First-principles data

With r2SCAN meta-GGA, we obtain for a Zn atom (bonded to 4 O; 2.42 Å from the defect) at interstitial H (charge -1; as a hydroxyl; nearest metals Zn at 2.3 Å, Zn at 2.4 Å, Ga at 3.0 Å, In at 3.0 Å and Zn at 3.0 Å) in underdense amorphous InGaZnO4 of density 5.53 g/cm³ (remark: not checked against measurements; a learned potential made the glass; metals trap two of the electrons, and in HSE06 such forms are almost never as stable as charge +1; includes a lasting rearrangement of the glass; without the cell's charged background, about 0.2 eV higher per unit of positive charge; with the core hole its sign may differ) a Zn 1s binding energy shift without final-state effects, relative to the Zn average in the defect-free film of 0.28 eV and an initial-state Zn 1s core-level binding energy shift relative to the same atom in the defect-free structure of 0.31 eV.